Compound  Space group  System  Method  Remark  Defect formation enthalpy ΔH_f [eV]
NiAs-type MgSe  -  neutral Se_i defect, 36-atom cell, Se-rich  LAK  doubtful: it includes the strain energy of another functional's geometry  2.69
Hf2 Se3 Te1  P3m1  neutral V_Se defect (site 4 of 6), 36-atom cell, from the pure elements  r²SCAN+D3(BJ)  -  4.26
TaSe2  -  neutral Se-on-Ta antisite in a sheet, 36-atom cell, Se-rich  PET-MAD-S 1.6 (machine-learned potential)  -  0.89
CoNa2Se2  Ibam, No. 72  neutral cobalt on the sodium site, relative to the pure elements, supercell of 30 atoms  r²SCAN  not the ground state; doubtful: it includes the strain energy of another functional's geometry  1.56
Mg1 O7 Zn6  Cm  neutral H_i defect, 28-atom cell, from the pure elements  HSE  doubtful: it includes the strain energy of another functional's geometry  1.91
As1 Ga5 In3 P7  Pmm2  neutral In_P defect (site 1 of 7), 32-atom cell, from the pure elements  r²SCAN  doubtful  2.84
Ca1 O4 Tl2  Cmcm  neutral V_Ca defect, 42-atom cell, from the pure elements  DFT-LDA  doubtful: it includes the strain energy of another functional's geometry  9.37
Zr4GaPN2  P-6m2  neutral Ga-on-N antisite, 32-atom cell, from the pure elements  r²SCAN+SOC  -  5.16